Calculated properties

DFT-r2SCAN run on tetragonal Ca₄SnAs (P4/mmm, no. 123) finished: D(E_F) = 0.26 per eV per atom
DFT-r2SCAN run on Y3Fe2CoNi6 (R-3m) finished: D(E_F) = 0.58 per eV per atom
r²SCAN+rVV10 run on triclinic CuPdS₄ (P-1, no. 2) finished: D(E_F) = 0.34 per eV per atom
DFT-r2SCAN run on Ca3Pt6Si2 (Im-3m) finished: D(E_F) = 0.30 per eV per atom
DFT-r2SCAN run on Fe3RhAl4 (P4/mmm) finished: D(E_F) = 0.26 per eV per atom
r²SCAN+rVV10 run on tetragonal Sr₂Ga (I4/mmm, no. 139) finished: D(E_F) = 0.43 per eV per atom
r²SCAN+rVV10 run on rhombohedral Ba₂MgPd (R3m, no. 160) finished: D(E_F) = 0.46 per eV per atom
DFT-r2SCAN run on orthorhombic CrFeRuGa (Imm2, no. 44) finished: D(E_F) = 0.70 per eV per atom
DFT-r2SCAN run on tetragonal CrMnFeGe (I-4m2, no. 119) finished: D(E_F) = 0.58 per eV per atom
r²SCAN+rVV10 run on rhombohedral Ba₄Te₃ (R-3m, no. 166) finished: D(E_F) = 0.26 per eV per atom
r²SCAN+U run on monoclinic La₇AgMn₈O₂₃ (Pm, no. 6) finished: D(E_F) = 0.094 per eV per atom
DFT-r2SCAN run on LuNpON (Pmma) finished: D(E_F) = 0.18 per eV per atom
DFT-r2SCAN run on Sc3RhN (Cmcm) finished: D(E_F) = 0.40 per eV per atom
DFT-r2SCAN run on monoclinic Sr₂CaMg₂ (P2₁/m, no. 11) finished: D(E_F) = 0.73 per eV per atom
r²SCAN+U+rVV10 run on triclinic K₂EuCuCl₆ (P-1, no. 2) finished: D(E_F) = 0.41 per eV per atom
DFT-r2SCAN run on hexagonal Tm₃Co₁₁B₄ (P6/mmm, no. 191) finished: D(E_F) = 0.45 per eV per atom
DFT-r2SCAN run on rhombohedral La₃Rh₂ (R-3, no. 148) finished: D(E_F) = 0.65 per eV per atom
DFT-r2SCAN run on Ca5Al2N4 (Cmce) finished: D(E_F) = 0.098 per eV per atom
DFT-r2SCAN run on orthorhombic Ta₂Ru₃Sn (Pmmm, no. 47) finished: D(E_F) = 0.65 per eV per atom
r²SCAN+U+rVV10 run on triclinic Ag₃MnBr₂Cl₆ (P-1, no. 2) finished: D(E_F) = 0.35 per eV per atom
r²SCAN+U run on monoclinic CaCuRhO₄ (C2/c, no. 15) finished: D(E_F) = 0.054 per eV per atom
DFT-r2SCAN run on Lu2Co7 (R-3m) finished: D(E_F) = 0.77 per eV per atom
r²SCAN+rVV10 run on monoclinic Ba₂Au (C2/m, no. 12) finished: D(E_F) = 0.76 per eV per atom
DFT-r2SCAN run on rhombohedral BaLa₂Pt (R3m, no. 160) finished: D(E_F) = 0.80 per eV per atom
r²SCAN+rVV10 run on monoclinic BiFeO (P2/c, no. 13) finished: D(E_F) = 0.27 per eV per atom
DFT-r2SCAN run on orthorhombic Sr₃GaAl (Pmmn, no. 59) finished: D(E_F) = 0.47 per eV per atom
DFT-r2SCAN run on CoSn (P6/mmm) finished: D(E_F) = 0.51 per eV per atom